Task: estimate the r²SCAN+rVV10 result for one Sc atom on free-standing nanoporous graphene with a pore made by removing one carbon hexagon, its 6 rim atoms replaced by N (at its final position after adsorption) (remark: the spin state depends on the k-mesh).
Answer: μ_Sc (Hirshfeld) 0.39 μ_B and spin moment of the whole cell (N↑ − N↓) 0.97 μ_B